DFT results

* Nb6Mo5Zn (No. 71): DFT-r2SCAN volume 16.6 Å³ per atom
* LaMg4Ga3 (P4/mmm): DFT-r2SCAN shear modulus 39.1 GPa, Young's modulus 94.5 GPa, Poisson ratio 0.21, density 4.10 g/cm³, hydrostatic bulk modulus 54.3 GPa, universal anisotropy index 0.05